Calculated properties

r2SCAN gives Li2AmO3 [Cmmm] a density of states at the Fermi level with spin-orbit coupling of 0.33 per eV per atom. r2SCAN predicts that HfPd<sub>6</sub>In<sub>5</sub> [Cmmm, No. 65] has a density of states at the Fermi level with spin-orbit coupling of 0.32 per eV per atom.